First-principles data

compound; symmetry; theory; electron band mass [m₀]
C17H14NOP; P-1; r²SCAN+rVV10; 5.30
Na3Ca2TaO6; Fddd; r²SCAN; 1.20
Ca2B2O5; P2_12_12_1; r²SCAN; 0.55
MnFeF4; P2_1/c; r²SCAN+U; 0.53
Y(SH)2I; P2_1/m; r²SCAN+rVV10; 0.77
RbCdPuS3; P2_1/m; r²SCAN+rVV10; 10.00
BaMg2Bi2; P-3m1; r²SCAN+rVV10; 0.34
C14H22N2Sn; Cmcm; r²SCAN+rVV10; 1.20
YNb3(PO4)6; R3; r²SCAN; 7.00
K3TlBr4; I4/mmm; r²SCAN+rVV10; 0.50
SrAg2S2; I4_1/amd; r²SCAN; 0.38
Na3CoF7; Cm; r²SCAN+U; 19.00
Li4AlCr3O8; P-1; r²SCAN+U; 6.70
Ba3Sr3As4P2; P-62m; r²SCAN+rVV10; 0.31
LaTiSbO6; Pna2_1; r²SCAN; 1.50
KEuCr2O8; C2/m; r²SCAN; 22.00
CaSiO3; C2/m; r²SCAN; 0.50
MnSe2O5; Pbcn; r²SCAN+U; 1.40
C13H10F3NO2; P-1; r²SCAN+rVV10; 13.00
C11H14N2O4; P2_1; r²SCAN+rVV10; 20.00
CsTl2SrCl5; Immm; r²SCAN+rVV10; 2.00
C7H8Cl2O4; C2; r²SCAN+rVV10; 8.70
C7H14ClN10O6Pr; P-1; r²SCAN+rVV10; 16.00
C13H16N6O; P-1; r²SCAN+rVV10; 5.50